SnF3 (Fm-3m): theory against experiment

Lattice constant a
- calculated, r²SCAN: 8.702 Å
- calculated, HSE06: 6.18 Å
- calculated, PBEsol: 8.692 Å
- measured: 8.321 Å (γ, ordered ReO3 type, 497 K, neutron powder diffraction)